* Pd<sub>2</sub>Si in P31m, point defect Sn<sub>Pd</sub> (4-fold site), 1 of 18 replaced: r²SCAN-L density of states within about 0.4 eV of the Fermi level 0.254 states/eV per atom
* Cr3Si-type Mo<sub>3</sub>Si, point defect Co<sub>Mo</sub>, 1 of 24 replaced: r2SCAN density of states within about 0.4 eV of the Fermi level 0.496 states/eV per atom, spin polarisation near the Fermi level -0.94 %, net spin moment of the cell 1.99 μB, largest spin moment on one atom 1.657 μB
* Mo<sub>2</sub>V<sub>3</sub>ZrN<sub>6</sub> in P3m1: LDA density of states within about 0.4 eV of the Fermi level 0.525 states/eV per atom
* Al<sub>4</sub>CoRh<sub>3</sub> in P4/mmm: HSEsol density of states within about 0.4 eV of the Fermi level 0.183 states/eV per atom, spin polarisation near the Fermi level 36.36 %, largest spin moment on one atom 1.201 μB
* h-GaTe, point defect In<sub>Ga</sub>, 1 of 16 replaced: HSE06+D3(BJ) density of states within about 0.4 eV of the Fermi level 0.007 states/eV per atom
* Sn<sub>3</sub>Ge<sub>5</sub> in Pmm2, point defect Bi<sub>Sn</sub> (site 1 of 3), 1 of 12 replaced: vdW-DF2 density of states within about 0.4 eV of the Fermi level 0.171 states/eV per atom
* CuPd<sub>2</sub> in I4/mmm, point defect Zn<sub>Cu</sub>, 1 of 9 replaced: PBEsol (remark: doubtful) density of states within about 0.4 eV of the Fermi level 1.062 states/eV per atom
* Cu<sub>2</sub>Mg<sub>2</sub>Ca in I4/mmm, point defect Ca<sub>Cu</sub>[0], cell size N<sub>atoms</sub> = 25: HSE06 density of states within about 0.4 eV of the Fermi level 0.426 states/eV per atom
* Sc3Pd12Sb in P4/mmm, neutral Pd vacancy (site 1 of 5), 32-atom cell: GAM density of states within about 0.4 eV of the Fermi level 0.382 states/eV per atom
* Co7Pd2Ni5 in P3m1, Au substituting for Pd (next to 6 Ni and 6 Pd), 25% Au: PBEsol density of states within about 0.4 eV of the Fermi level 1.210 states/eV per atom, spin polarisation near the Fermi level -60.59 %, net spin moment of the cell 30.12 μB, largest spin moment on one atom 1.792 μB
* Ti<sub>4</sub>LaCa<sub>3</sub>O<sub>12</sub> in Pm, point defect Hf<sub>Ti</sub> (site 2 of 2), 1 of 8 replaced: HSE06 density of states within about 0.4 eV of the Fermi level 0.174 states/eV per atom
* AgRh<sub>5</sub>La<sub>8</sub> in I-4: MS-B86bl density of states within about 0.4 eV of the Fermi level 0.611 states/eV per atom
* Co<sub>4</sub>Ba<sub>4</sub>SiGe<sub>3</sub> in I4mm: PBEsol density of states within about 0.4 eV of the Fermi level 0.781 states/eV per atom, energy of mixing from BaCoSi and BaCoGe in the P4/nmm structure -0.007 meV/atom
* Fe<sub>3</sub>Te<sub>4</sub> in R-3, point defect P<sub>Te</sub> (3-fold site), 1 of 16 replaced: GAM density of states within about 0.4 eV of the Fermi level 0.818 states/eV per atom, spin polarisation near the Fermi level -22.68 %, net spin moment of the cell 28.69 μB, largest spin moment on one atom 2.661 μB
* Ru<sub>2</sub>MoNb<sub>3</sub> in P4/mmm, point defect Ru<sub>Nb</sub>[0] (14-fold site), cell size N<sub>atoms</sub> = 24: SCAN density of states within about 0.4 eV of the Fermi level 0.762 states/eV per atom
* PtAu3 in Pmm2, neutral Au vacancy (site 3 of 3), 32-atom cell: r2SCAN density of states within about 0.4 eV of the Fermi level 0.422 states/eV per atom